Computed values

Calculations on the removal of one surface atom as GeBr2(g) on germanium (110), monolayer hydrogen-terminated (one H per top Ge atom), after 6.6 H per nm² are replaced by bromine (cell area 1.36 nm²) with RPBE//r2SCAN+rVV10 (remark: not checked against measurements; an upper bound) yield a minimum removal energy over the sites sampled, any ligands coming from the surface of 0.42 eV. With RPBE on rescaled r2SCAN geometries, we obtain for brittle cleavage along a (101̄0) sheet of Re solutes occupying Ta lattice sites in TaN (P6̄m2) (WC structure type, 2.95 Re/nm² = 1 per 4 primitive 2D cells, no net cell charge, interplanar spacing at the cut 1.70 Å, terminations N and Ta on the two faces) (remark: not checked against measurements; may be of another magnetic state) a change in unrelaxed cleavage energy per Re atom with respect to the pristine crystal of -2.24 eV, a critical stress σc for rigid cleavage, estimated at the r²SCAN peak-stress opening of 45.4 GPa and a relative shift of the maximum traction from the pure-crystal value, estimated at the opening of maximum traction in r2SCAN of -17.9 %. Calculations on a C atom (in C16H41HfN4; bonded to 2 H, N and C; C-N 1.46 Å, C-C 1.53 Å; one of 7 alike) of reacted Hf(NEt2)4 (turned into C16H41HfN4 (with H from the slab, on O)) on am-Al₂O₃ with a surface OH concentration of 7.2 per nm² (surface coverage 0.45 nm⁻²) with r2SCAN on r2SCAN+rVV10 geometries (remark: one small patch, and a learned potential made the glass; the surface is metastable, as it has a lower form; other products may be lower) yield a Bader atomic charge q(C) in the electronic ground state of 0.37 e, a q_Bader(C) with the core hole (hole charge included) of -0.75 e, an adsorbate's uptake of Bader electrons in response to core ionisation (overstates the charge transfer) of 0.08 and a CLS_max − CLS_min for C 1s over like atoms (initial state) of 0.25 eV. Calculations on a freestanding 1.17-nm-thick (110)-oriented thin film of Nb (Im3̄m) (thickness: 5 atomic layers, adsorbate: N (ordered, top side only), coverage: 6.4 atoms/nm²) with PBEsol on rescaled r2SCAN geometries (remark: functionals differ widely on its moments) yield a highest atom-resolved magnetic moment of 0.00 Bohr magnetons. With r2SCAN+rVV10, we obtain for one H atom on free-standing monolayer h-BN with a six-atom hole (one ring) (remark: barely checked against measurements) a binding energy at the most stable site (relative to the free atom, positive if bound) of 3.71 eV, a relative energy at the most stable site, ½ H₂ reference of -1.39 eV and a deepest-site energy with respect to the adsorbed atom on the undefected layer of -3.64 eV. Calculations on the interstitial-substitutional O-S pair (S on the Mo site) in Mo (Im3̄m) (supercell of 108 sites, d_pair = 2.79 Å, no host neighbors in common, CN(O–Mo) = 5) with RPBE on rescaled r2SCAN geometries (remark: not checked against measurements; the interaction reaches far, so further shells and periodic images may matter) yield a binding energy Eb (positive values indicate an attractive interaction) of 1.179 eV. Calculations on the Sn monomer at an A step (square microfacet) on Ti(0001) with PBEsol (remark: the same calculation in r2SCAN+rVV10 missed its lab check on barriers) yield an energy barrier for hops parallel to the step, at its lower edge of 0.219 eV, an interlayer hopping barrier Ea, upper step edge → lower terrace of 1.089 eV and an Ea for step descent by exchange (initial state at the upper step edge) of 0.158 eV. Calculations on hexagonal 2H-MoSe₂ (P63/mmc) with Se sites 1% occupied by P (3.2×10²⁰ dopants/cm³) (layered bulk, neutral dopants in a periodic supercell, undoped r2SCAN+rVV10 lattice parameters, without SOC) with TASK on r2SCAN+rVV10 geometries (remark: not checked against measurements) yield a distance of the Fermi level below the top of the valence band when as many holes are added to the undoped host's rigid bands of 0.190 eV and a density of states at the Fermi energy for a rigid-band model of the pristine host with equal hole density of 2.6e+21 per eV per cm³.